With DFT (r2SCAN), we obtain for amorphous Ni50Pd50 (remark: a learned potential made the glass; some cells are partly ordered) a harmonic heat capacity (500 K) of 0.296 J/(g K) and a harmonic heat capacity (600 K) of 0.298 J/(g K).
Calculations on amorphous Sn65In35 oxide with r2SCAN with HSE06's shift (remark: a learned potential made the glass) yield a refractive index at 633 nm of 2.097.
Calculations on a-Hf0.58Zr0.42O2 with DFT (r2SCAN) (remark: a learned potential made the glass) yield a static dielectric constant of 21.699.
With r2SCAN+D3, we obtain for a-Se64Sb23Ge13 (remark: a learned potential made the glass) a formation energy of -0.190 eV/atom.
With hybrid DFT (HSE06), we obtain for Cu on Ta's site in amorphous Ta2O5 (remark: this method failed its lab check; a learned potential made the glass) a standard deviation over sites of the transition level above valence band (-2/-3) of 0.30 eV, a standard deviation over sites of the transition level above valence band (-3/-4) of 0.55 eV and a standard deviation over sites of the transition level above valence band (-1/-3) of 0.22 eV.
Calculations on a-Si0.45C0.22N0.11H0.22 (2.372 g/cc) with r2SCAN+rVV10 (remark: a learned potential made the glass; this method failed its lab check; its conductivities tend to be low) yield a Allen-Feldman thermal conductivity (600 K) of 0.997 W/(m K).
With r2SCAN+rVV10, we obtain for a-Te89As11 (remark: a learned potential made the glass) a density of 5.690 g/cm³, a Young's modulus of 19.472 GPa, a mean coordination of 2.362, a mean bond length of 2.813 Å and a formation energy of 0.124 eV/atom.
With hybrid DFT (HSE06), we obtain for Tl on Ga's site in amorphous InGaZnO4 (mean over sites) (remark: this method missed its lab check; a learned potential made the glass) a vertical level above valence band (charge +1 to 0) of 1.80 eV, a vertical level below conduction band (charge +1 to 0) of 0.94 eV, a vertical level above valence band (charge -1 to 0) of 1.67 eV, a vertical level below conduction band (charge -1 to 0) of 1.06 eV, a vertical level above valence band (charge -2 to -1) of 1.23 eV and a vertical level below conduction band (charge -2 to -1) of 1.46 eV.
With r2SCAN+rVV10, we obtain for amorphous Ge17As8Se75 (remark: a learned potential made the glass; this method failed its lab check; its conductivities tend to be low) a Allen-Feldman thermal conductivity (100 K) of 0.119 W/(m K), a Allen-Feldman thermal conductivity (150 K) of 0.126 W/(m K), a Allen-Feldman thermal conductivity (200 K) of 0.130 W/(m K), a Allen-Feldman thermal conductivity (250 K) of 0.131 W/(m K), a Allen-Feldman thermal conductivity (400 K) of 0.133 W/(m K) and a Allen-Feldman thermal conductivity (500 K) of 0.134 W/(m K).
With r2SCAN+rVV10, we obtain for a-SnO2-ZnO-In2O3-Ga2O3 (molar ratio 60.4:21.3:10.1:8.3) (remark: a learned potential made the glass; this method failed its lab check; its conductivities tend to be low) a Allen-Feldman thermal conductivity (600 K) of 0.929 W/(m K).
With r2SCAN+rVV10, we obtain for a-Ta2O5-ZrO2-Y2O3-Sc2O3 (molar ratio 26.2:46.2:15.4:12.3) (remark: a learned potential made the glass) a Cahill-Pohl minimum thermal conductivity at 300 K of 0.92 W/(m K), a Cahill-Pohl minimum thermal conductivity at high temperature of 1.0 W/(m K), a longitudinal speed of sound of 5.01 km/s and a transverse speed of sound of 2.58 km/s.
Calculations on amorphous Co51B32Fe17 alloy with DFT (r2SCAN) (remark: a learned potential made the glass) yield a density of 7.77 g/cm³.